DFT results

Ba2HfOS3 in Immm | GGA-PBEsol | heat of formation: -2.36 eV/atom
CsNa3Rb2Sb2 in R-3m | MACE-MPA-0 (machine-learned potential) | softest optical mode frequency at q = 0 (negative if unstable): 16.14 1/cm